DFT results

| crystal | symmetry | case | theory | remark | engineering strain corresponding to the ideal tensile strength [%] |
|---|---|---|---|---|---|
| orthorhombic iridium monosilicide | Pnma | isostructural with MnP, axes chosen so that b < a < c, pulled parallel to [010], only the axial stress nonzero | RPBE | not checked against measurements; in r2SCAN an instability sets in before the peak | 25.8 |
| cubic Mo3Al | Pm-3n | Cr3Si-type phase, stretched in the [110] direction under uniaxial stress conditions | PBEsol | not checked against measurements | 22.5 |
| tetragonal titanium trialuminide | I4/mmm | D0₂₂-type, tensile strain along [110] with all other stress components relaxed | r2SCAN | not checked against measurements; run without spin, though a magnetic state lies lower at the highest stress | 17.5 |